Computed values

According to r²SCAN with HSE06 band edges, a Ti-on-Zn antisite in Zn2TiO4 in P4322 (on the 4a site, fractional coordinates 0, 0.24, 0) (remark: further charges may be stable) has a 300 K emission peak width (FWHM) for capture of a VBM hole by the +1 charge state of 0.62 eV. According to r²SCAN with HSE06 band edges, Zr replacing La in LaPdSbO6 in P312 (remark: further charges may be stable) has a 300 K emission peak width (FWHM) for capture of a VBM hole by the 0 charge state of 0.61 eV. According to r²SCAN with HSE06 band edges, Sb on Ge's site in Ca2GeSiN4 in I-4 (remark: further charges may be stable) has a 300 K emission peak width (FWHM) for capture of a VBM hole by the -1 charge state of 0.60 eV. At the r²SCAN with HSE06 band edges level, a H vacancy in LiCa7Ge3H3 in Pnma (4c (0.25, 0.25, 0.04)) shows a luminescence band width at room temperature for capture of an electron by the defect with charge +1 of 0.30 eV. At the r²SCAN with HSE06 band edges level, Sm replacing Zr in m-ZrO2 shows a luminescence band width at room temperature for capture of an electron by the defect with charge 0 of 0.73 eV. At the r²SCAN+rVV10 with HSE06 band edges level, Li on Hg's site in Mg2HgCdSe4 in I-42m (remark: further charges may be stable) shows a luminescence band width at room temperature for capture of an electron by the defect with charge 0 of 0.44 eV. According to HSE06, a Zn vacancy in ordered inverse spinel Zn2SnO4 in P4122 (on the 4a site, fractional coordinates 0, 0.22, 0) has a luminescence band width at room temperature for capture of an electron by the defect with charge -1 of 0.65 eV. At the r²SCAN with HSE06 band edges level, a Bi-on-Ag antisite in AgBi2InS5 in Cmc21 shows a 300 K emission peak width (FWHM) for capture of a VBM hole by the -4 charge state of 0.28 eV. At the DD-RSH-CAM level, La on Zr's site in HfZrO4 in Cmmm (remark: further charges may be stable) shows a luminescence band width at room temperature for capture of an electron by the defect with charge 0 of 0.73 eV. At the r²SCAN with HSE06 band edges level, Mn on Ti's site in Tm2Ti2O7 in Fd-3m (remark: further charges may be stable; Its formation energy is below zero at every Fermi level, so either the crystal takes up this defect in bulk, or a competing phase that would limit it isn't listed) shows a 300 K emission peak width (FWHM) for capture of a VBM hole by the -1 charge state of 0.68 eV. According to r²SCAN with HSE06 band edges, a Sc-on-W antisite in Sc2W3O12 in Pbcn (8d site (0.14, 0.4, 0.38)) (remark: further charges may be stable) has a 300 K emission peak width (FWHM) for capture of a VBM hole by the -1 charge state of 0.70 eV. According to r²SCAN with HSE06 band edges, Na replacing Ge in zinc-blende Ge0.5Si0.5 (remark: further charges may be stable) has a 300 K emission peak width (FWHM) for capture of a VBM hole by the -2 charge state of 0.23 eV. According to r²SCAN with HSE06 band edges, the As self-interstitial in ordered Ga0.25Al0.75As in P-43m (remark: further charges may be stable) has a 300 K emission peak width (FWHM) for capture of a VBM hole by the -1 charge state of 0.24 eV. According to r²SCAN with HSE06 band edges, interstitial O in Ca2ZrO4 in Pbam (remark: further charges may be stable) has a luminescence band width at room temperature for capture of an electron by the defect with charge -1 of 0.78 eV. According to r²SCAN with HSE06 band edges, Rb vacancy in RbZn2(HPO4)(PO4) in P-1 (remark: further charges may be stable) has a luminescence band width at room temperature for capture of an electron by the defect with charge 0 of 0.76 eV. At the r²SCAN with HSE06 band edges level, Sn replacing Bi in alpha-Bi2Ti4O11 shows a 300 K emission peak width (FWHM) for capture of a VBM hole by the -1 charge state of 0.59 eV. At the r²SCAN with HSE06 band edges level, an Y-on-Li antisite in KLiYF5 in P21/c shows a 300 K emission peak width (FWHM) for capture of a VBM hole by the +1 charge state of 0.80 eV. At the r²SCAN with HSE06 band edges level, Mn replacing Sc in Sc2S3 in Fddd (Wyckoff position 16g (0.12, 0.12, 0.04)) shows a 300 K emission peak width (FWHM) for capture of a VBM hole by the -1 charge state of 0.40 eV. At the r²SCAN+rVV10 with HSE06 band edges level, Cl replacing O in pyrophyllite dehydroxylate (Al2Si4O11) (on the 1a site, fractional coordinates 0, 0, 0) (remark: further charges may be stable) shows a 300 K emission peak width (FWHM) for capture of a VBM hole by the -1 charge state of 0.86 eV. At the r²SCAN with HSE06 band edges level, a Zn vacancy in Sr9Cu2Zn4O14 in C2/m (4i position, fractional coordinates 0.39, 0, 0.8) (remark: further charges may be stable) shows a luminescence band width at room temperature for capture of an electron by the defect with charge -1 of 0.53 eV. According to r²SCAN+rVV10 with HSE06 band edges, N replacing O in C12H6Li2O4 in P21/c (reduced coordinates (0.08, 0.04, 0.69), position 4e) has a 300 K emission peak width (FWHM) for capture of a VBM hole by the -1 charge state of 0.60 eV. According to r²SCAN+rVV10 with HSE06 band edges, Sb replacing Te in wurtzite MgTe has a luminescence band width at room temperature for capture of an electron by the defect with charge 0 of 0.35 eV. According to HSE06, Sr replacing Ga in GaN has a luminescence band width at room temperature for capture of an electron by the defect with charge 0 of 0.50 eV. At the r²SCAN with HSE06 band edges level, Li replacing Mg in Mg5ZnO6 in C2/m (Wyckoff position 4g (0, 0.33, 0)) (remark: further charges may be stable) shows a luminescence band width at room temperature for capture of an electron by the defect with charge 0 of 0.66 eV.